DFT results

| crystal | space group | case | theory | remark | result |
|---|---|---|---|---|---|
| Ag$_{2}$InY | - | (110) surface slab, approx. thickness 10 Å, Au instead of the outermost Ag | DFT-PBEsol | - | electron work function 3.73 eV |
| Na$_{2}$O$_{10}$Te$_{2}$U | C2/m | neutral missing O atom (site 4 of 5), supercell size: 30 atoms | DFT-PBEsol | - | maximum host-atom displacement 0.390 Å |
| Fe3Pt | P63/mmc | (0001) surface, 10.6 Å film | DFT-r2SCAN | - | average distance from each atom to its closest neighbor 2.599 Å; film thickness (nucleus to nucleus) 8.856 Å; min. internuclear distance 2.576 Å |
| Al4TeS3 | Pm-3m | - | PET-OMat-S (machine-learned potential) | doubtful: the cell and its end members may not have kept one structure | ΔE$_{mix}$ vs. Fm-3m AlTe and Fm-3m AlS 91.44 meV per atom |
| Co6Cu | C2/m | (001) surface, 7.3 Å film | DFT-PBEsol | - | electron work function 4.55 eV |
| In$_{4}$Pd$_{5}$Sc | P4/mmm | neutral O at an interstitial site, 40-atom supercell, elemental reference states | DFT-r2SCAN | - | formation energy -3.74 eV |
| NiYZn$_{3}$ | P2$_{1}$/m | (100) face, 12.1 Å slab | r2SCAN-L | - | electron work function 3.40 eV |
| CaCuGaPd | R3m | (11-20) face, 4.3 Å slab | PET-OMAD-S (machine-learned potential) | - | specific surface energy 1.06 J m-2 |
| Mg$_{2}$O$_{6}$ScV | R3 | neutral missing Sc atom, supercell size: 40 atoms | DFT-HSE06 | - | theoretical largest gap near E$_{F}$ 2.319 eV; theoretical energy gap between occupied and unoccupied states 2.319 eV; total magnetization of the cell 3 μ_B; highest spin magnetic moment among all atomic sites 0.633 μ_B |
| AsCSb$_{2}$Zr$_{4}$ | P-3m1 | (11-20) face, 9.0 Å slab | DFT-HSE06 | doubtful: it includes the strain energy of another functional's geometry | specific surface energy 1.41 J m-2 |
| eta2-AlCu | - | - | r2SCAN+SOC | - | mean density of states in a window of roughly ±0.4 eV centred on E$_{F}$ 0.201 states/eV per atom |
| LaYMo2N6 | Pm | - | rev-vdW-DF2 | doubtful: it includes the strain energy of another functional's geometry | ΔE$_{mix}$ vs. P21/m YMoN$_{3}$ and P21/m LaMoN$_{3}$ 17.26 meV per atom |
| Ag$_{2}$FeO$_{8}$Ru | I-4 | - | AM05 | doubtful: it includes the strain energy of another functional's geometry | formation energy from the elements -0.56 eV atom⁻¹ |
| Cl$_{4}$HNa$_{5}$ | R-3m | - | DFT-PBEsol | - | formation energy from the elements -1.50 eV atom⁻¹ |
| CdMgO$_{7}$Zn$_{5}$ | R3m | neutral Cd-on-Zn antisite defect (site 1 of 5), supercell size: 42 atoms | DFT (LDA) | - | theoretical largest gap near E$_{F}$ 0.342 eV; theoretical energy gap between occupied and unoccupied states 0.342 eV |
| alpha-TeO2 | P41212 | V substituting for Te, 1 in 8 | LDA+U | - | total magnetization of the cell 1.002 μ_B; highest spin magnetic moment among all atomic sites 0.954 μ_B |
| Br$_{4}$Cl$_{2}$ReTl$_{2}$ | C2/m | (110) face, 11.5 Å slab | optB86b-vdW | not the ground state | net spin moment 0.33 μ_B/atom |
| Al$_{6}$As$_{3}$P$_{2}$Sb | Pmm2 | - | DFT-HSE06 | - | theoretical largest gap near E$_{F}$ 1.502 eV; theoretical energy gap between occupied and unoccupied states 1.502 eV |
| Ni$_{3}$Pd | C2/m | (010) face, 7.7 Å slab | DFT-HSE06 | doubtful: the cells may be in different spin or electronic states, so their differences needn't come from the stated change | net spin moment 0.77 μ_B/atom |
| Ag$_{5}$In$_{2}$Sn | Pmmm | neutral missing Ag atom (site 3 of 4), supercell size: 32 atoms | DFT (LDA) | doubtful: the k-mesh, or the interpolation on it, may be too coarse | mean density of states in a window of roughly ±0.4 eV centred on E$_{F}$ 0.332 states/eV per atom |
| Ag$_{3}$Mg$_{2}$Sc$_{2}$ | R-3m | (10-11) face, 8.1 Å slab | DFT-PBEsol | - | mean density of states in a window of roughly ±0.2 eV centred on E$_{F}$ 0.795 states/eV per atom |
| CuGa$_{5}$ | I4/mcm | neutral missing Ga atom (10-fold site), 24-atom host supercell, Cu-rich regime | MACE-MPA-0 (machine-learned potential) | - | formation energy 0.13 eV |
| Ag4Cl3Br | I-42m | Se substituting for Cl (site 2 of 2), 1 in 12 | DFT-r2SCAN | - | lattice parameter a 5.879 Å; lattice parameter c 12.69 Å; avg. dopant–NN distance (4 neighbors) 2.505 Å; lattice volume change on a per-atom basis -0.925 % |
| Al$_{2}$FeMn | I-4m2 | - | DFT-PBEsol | doubtful: the cell is unstable against strain in DFT | single-crystal elastic constant C11 157.1 GPa; single-crystal elastic constant C12 177.4 GPa; single-crystal elastic constant C13 89.15 GPa; single-crystal elastic constant C33 226.5 GPa; single-crystal elastic constant C44 97.22 GPa |
| NpRu$_{2}$Si$_{2}$ | I4/mmm | (100) face, 4.1 Å slab | DFT (LDA) | - | mean density of states in a window of roughly ±0.2 eV centred on E$_{F}$ 2.267 states/eV per atom; spin polarisation in the vicinity of the Fermi level 73.32 % |
| LaNiO$_{3}$ | R-3c | - | HSE12 | - | highest spin magnetic moment among all atomic sites 1.293 μ_B |
| Pd$_{2}$Pt$_{3}$Zn$_{4}$ | P-3m1 | - | DFT-PBEsol | - | mean density of states in a window of roughly ±0.2 eV centred on E$_{F}$ 0.276 states/eV per atom; shear modulus (VRH average) 53.36 GPa; VRH Young's modulus 146.5 GPa; single-crystal elastic constant C11 299.0 GPa; single-crystal elastic constant C12 162.4 GPa; single-crystal elastic constant C13 127.2 GPa |
| CdMgTe$_{2}$ | Pmc2$_{1}$ | Se substituting for Te (site 1 of 2), 12.5% Se-doped | SOGGA11-X | - | theoretical largest gap near E$_{F}$ 3.795 eV; theoretical energy gap between occupied and unoccupied states 3.795 eV |
| IrPtSr$_{6}$ | P-31c | neutral Sr-on-Pt antisite defect, supercell size: 32 atoms | DFT-r2SCAN | - | mean density of states in a window of roughly ±0.4 eV centred on E$_{F}$ 0.654 states/eV per atom |
| Be$_{2}$LiNaP$_{2}$ | P-3m1 | (11-20) face, 5.5 Å slab | HSEsol | - | theoretical direct gap E$_{g}$,dir 2.248 eV |
| RuCo2CuAl4 | I4/mmm | (100) surface, 7.9 Å film | DFT-r2SCAN | - | electron work function 4.91 eV |
| C$_{2}$Cr$_{2}$N$_{5}$Ti$_{5}$ | R3m | Pb substituting for Ti (site 3 of 5), 20% Pb-doped | DFT-r2SCAN | - | mean density of states in a window of roughly ±0.4 eV centred on E$_{F}$ 0.243 states/eV per atom; spin polarisation in the vicinity of the Fermi level 11.62 %; total magnetization of the cell 5.067 μ_B; highest spin magnetic moment among all atomic sites 2.694 μ_B |